| Crystal | Symmetry | Theory | Result |
|---|---|---|---|
| Zr6AlN | R-3 | r2SCAN | magnitude of C_Q(Al) 2.91 MHz; Al NQR frequency ν_NQR (highest line) 0.874 MHz; V_zz at the N nucleus 0.67 ×10²¹ V/m²; N-site field-gradient asymmetry parameter 0.00; magnitude of C_Q(N) 0.331 MHz; N NQR frequency ν_NQR (highest line) 0.248 MHz |
| sodium palladium indium fluoride (NaPdInF6) | P-31c | r2SCAN | magnitude of C_Q(In) 104 MHz; In NQR frequency ν_NQR (highest line) 17.3 MHz; V_zz at the F nucleus -8.40 ×10²¹ V/m²; F-site field-gradient asymmetry parameter 0.51 |
| GdTiO3 | Pnma | r2SCAN+U | magnitude of C_Q(Ti) 39.3 MHz; Ti NQR frequency ν_NQR (highest line) 7.98 MHz |
| ZrTaSb | I4/mmm | r2SCAN | magnitude of C_Q(Ta) 1956 MHz; Ta NQR frequency ν_NQR (highest line) 417 MHz; V_zz at the Sb nucleus 0.07 ×10²¹ V/m²; Sb-site field-gradient asymmetry parameter 0.00; magnitude of C_Q(Sb) 0.958 MHz; Sb NQR frequency ν_NQR (highest line) 0.287 MHz |